First-principles data

According to HSE06 on r2SCAN+rVV10 geometries, a free-standing Hf0.5Zr0.5O2 slab (parent phase: tetragonal P42/nmc, orientation: (110), cation layers: 6) (indexed on a 3.6 × 3.6 × 5.2 Å cell, Hf and Zr in alternate planes, with 1 × (3 O replaced by 2 N) on each face per 26 Å² cell) (remark: not checked against measurements; the film left that phase as it relaxed, and what it became depends on the search) has a surface excess energy per unit area, averaged over the top and bottom surfaces and referenced to the crystal and free NH3 and H2O at 0 K of 4.100 J m-2, a formation energy relative to bulk monoclinic P21/c and gas-phase NH3 and H2O at 0 K of 1243.3 meV per cation, a substitution energy relative to the bare film per 3 O replaced with 2 N, with NH3 as reactant and H2O as product (negative if favourable) of 3.747 eV and an absolute vacuum-level difference between the two surfaces of 0.05 eV.